Simulation summary

formula	symmetry	lab value	method	result
Mg₆ZnS₇	R-3m	-	SevenNet-0 (machine-learned potential)	G_H 32.75 GPa; Young's modulus (Voigt–Reuss–Hill average) 85.39 GPa; elastic constant C11 123.3 GPa; elastic constant C12 52.21 GPa; elastic constant C13 42.50 GPa; elastic constant C33 132.4 GPa
MnAuCoNi₅	Pmmm	-	SevenNet-0 (machine-learned potential)	G_H 53.52 GPa; Young's modulus (Voigt–Reuss–Hill average) 146.4 GPa; Poisson's ratio (Hill) 0.368; longitudinal wave speed c_L in a polycrystal 4.910 km s⁻¹; shear sound speed (polycrystalline) 2.247 km s⁻¹; Debye temperature from elastic constants 330.8 K
TaNb₄CN₄	P3m1	-	PET-OMAD-S (machine-learned potential)	G_H 178.5 GPa; Young's modulus (Voigt–Reuss–Hill average) 445.1 GPa; elastic constant C11 508.2 GPa; elastic constant C12 167.9 GPa; elastic constant C13 157.3 GPa; elastic constant C33 672.3 GPa
hexagonal CdSe	-	shear modulus 15.3 GPa, Young's modulus 50 GPa, C11 74 GPa (hexagonal, class 6mm), C12 45.2 GPa (hexagonal, point group 6mm, single crystal), C13 39.3 GPa (single crystal, 298 K), C33 83.55 GPa (hexagonal, single crystal, 298 K)	Stillinger-Weber (force field)	G_H 31.30 GPa; Young's modulus (Voigt–Reuss–Hill average) 78.59 GPa; elastic constant C11 97.14 GPa; elastic constant C12 33.87 GPa; elastic constant C13 29.68 GPa; elastic constant C33 101.3 GPa